{"compound": "GaAlNAs", "space_group": "Pmm2", "system": "+0.75% uniaxial strain along [100]", "method": "DFT-LDA", "atomic volume [Å³ per atom]": 15.7}